Calculated properties

Crystal & Symmetry & Case & Method & Result \\
\hline
AuAt & #216 & - & PET-MAD-S 1.6 (machine-learned potential) & enthalpy of formation 0.10 eV/atom \\
Mg4PdTl & I422 & - & DFT-PBEsol & electronic DOS in a window of about ±0.2 eV centered on the Fermi energy 0.354 states/eV per atom \\
antifluorite Mg$_2$Ge & #225 & - & DFT-HSE06 & lowest zone-centre optic mode frequency (negative when imaginary) 217.7 cm-1 \\
AlGaN$_2$ & #115 & 3/3 superlattice & DD-r2SCANH & calculated E$_{gap}$ 4.50 eV \\
Cs$_2$PdH$_6$ & #225 & - & DFT-PBEsol & electron band mass 1.02 mₑ \\
NbVN2 & Imm2 & +1.2% uniaxial strain along [001] & DFT-PBEsol & volume 9.6 Å³ per atom \\
Mg6S5Se & P-3m1 & - & DFT-PBEsol & electron band mass 0.33 mₑ \\
Pb3Mg2S5 & R-3m & on the lattice of Pb3Cd2S5 & DFT-r2SCAN & average nearest-neighbor distance 2.830 Å; ⟨d$_{NN}$⟩ (Mg site, 6-fold coordination) 2.732 Å \\